{"formula": "nickel sulphide", "sg": "Cmcm", "xc": "r2SCAN", "shear modulus μ [GPa]": 50, "Young modulus [GPa]": 131}
{"formula": "BaAg2SiS4", "sg": "I222", "xc": "r2SCAN+rVV10", "shear modulus μ [GPa]": 18, "Young modulus [GPa]": 49}
{"formula": "Pd11Ag24I", "sg": "Cm", "xc": "r2SCAN", "shear modulus μ [GPa]": 34, "Young modulus [GPa]": 92}
{"formula": "Sc4Zr8N15", "sg": "C2/m", "xc": "r2SCAN", "shear modulus μ [GPa]": 108, "Young modulus [GPa]": 273}
{"formula": "LiMg7AlV6O15", "sg": "P1", "xc": "r2SCAN+U", "shear modulus μ [GPa]": 117, "Young modulus [GPa]": 286}
{"formula": "Ti2V2Mo6ZnGe3C8", "sg": "Cm", "xc": "r2SCAN", "shear modulus μ [GPa]": 128, "Young modulus [GPa]": 323}
{"formula": "LaW2SbO9", "sg": "C2/c", "xc": "r2SCAN", "shear modulus μ [GPa]": 21, "Young modulus [GPa]": 54}
{"formula": "Sr2Pt2In", "sg": "C2/c", "xc": "r2SCAN+rVV10", "shear modulus μ [GPa]": 31, "Young modulus [GPa]": 82}